Simulation summary

compound  space group  system  functional  remark  result  experimental value
Ga2AlN3  P3m1  (0001)-plane biaxial strain: +1%  PBE  -  directionally averaged hole effective mass (harmonic mean) 0.609 m0; strain energy per atom 2.923 meV/atom; mean in-plane stress (negative in compression) 4.087 GPa  -
lead scandium niobate  P4/mmm  -  revTPSS  doubtful  directionally averaged hole effective mass (harmonic mean) 0.444 m0  -
Al3As2Sb  P3m1  (0001) biaxial strain, ε∥ = +1%, ε⊥ = 0  WC  doubtful: the gap is so narrow that the bands may be inverted  directionally averaged hole effective mass (harmonic mean) 0.259 m0  -
ordered Zr0.25Ti0.75O2  P2/m  (100)-plane biaxial strain: +1.5%  GFN1-xTB (tight binding)  -  directionally averaged hole effective mass (harmonic mean) 0.904 m0; strain energy per atom 3.324 meV/atom; mean in-plane stress (negative in compression) 3.591 GPa  -
SnSi5C6  R3  -0.8% biaxial strain in the (0001) plane  PBE+D3(BJ)  -  directionally averaged hole effective mass (harmonic mean) 0.651 m0  -
Ba2SrTi3O9  Amm2  -  PBEsol+U  doubtful  directionally averaged hole effective mass (harmonic mean) 1.151 m0  -
W2SSeTe2  P3m1  -  GLLB-SC  -  directionally averaged hole effective mass (harmonic mean) 0.983 m0  -
CaSrSn2O6  I-42m  -  PBE+D3  doubtful  directionally averaged hole effective mass (harmonic mean) 1.598 m0  -
ordered Ca0.5Sr0.5O2  C2/m  -  r2SCAN+D4  doubtful  directionally averaged hole effective mass (harmonic mean) 1.403 m0  -
Pb3HfTi2S9  Cmmm  -  r2SCAN  doubtful: the gap is so narrow that the bands may be inverted  directionally averaged hole effective mass (harmonic mean) 0.713 m0  -
HfWO5  Pmm2  -  PBE  -  directionally averaged hole effective mass (harmonic mean) 2.413 m0  -
Pb2AlNbO6  Amm2  -  r2SCAN  -  directionally averaged hole effective mass (harmonic mean) 0.492 m0  -
octalithium plumbate  R-3  (11-20)-plane biaxial strain: -2%  PBEsol  doubtful  directionally averaged hole effective mass (harmonic mean) 1.415 m0  -
15R-silicon carbide  R3m  (0001)-plane biaxial strain: +0.75%  PBEsol  -  directionally averaged hole effective mass (harmonic mean) 0.612 m0  unstrained SiC (4H, P63mc): hole mass 1 m_e (density-of-states)
cesium germanium bromide  Pm-3m  in the unit cell of CsSnBr3  PBEsol  -  directionally averaged hole effective mass (harmonic mean) 0.120 m0  -
Sn3Se2O4  C2  -  PBE  -  directionally averaged hole effective mass (harmonic mean) 2.260 m0  -
LuNbP2I2  Pm  +4.5% biaxial strain in the (100) plane, other dimensions held  PBE+D3(BJ)  doubtful  directionally averaged hole effective mass (harmonic mean) 2.014 m0  -
Ag2TaNbO6  C2  -  PBEsol  doubtful: the cells may differ in a second way, such as a distortion that only some of them made, so their differences needn't come from the stated change  directionally averaged hole effective mass (harmonic mean) 1.510 m0  -
WMo3Se6Te2  P3m1  +2% strain applied along the [1-100] axis  optB88-vdW  -  directionally averaged hole effective mass (harmonic mean) 1.081 m0  -
Ge3Sn3N8  P-6  -  LDA  doubtful  directionally averaged hole effective mass (harmonic mean) 2.577 m0  -
PbGeTi2O6  P4/mmm  at 20 gigapascals  PBEsol  -  directionally averaged hole effective mass (harmonic mean) 0.367 m0  -
SnPbZrTiO6  Imm2  -  r2SCAN  -  directionally averaged hole effective mass (harmonic mean) 0.623 m0  -
In2BP2As  Imm2  -  LDA  doubtful: the gap is so narrow that the bands may be inverted  directionally averaged hole effective mass (harmonic mean) 0.124 m0  -
LaLuAl2O6  I-42m  (100)-plane biaxial strain: +1.2%  PBEsol  -  directionally averaged hole effective mass (harmonic mean) 0.970 m0; strain energy per atom 3.938 meV/atom; mean in-plane stress (negative in compression) 4.994 GPa  -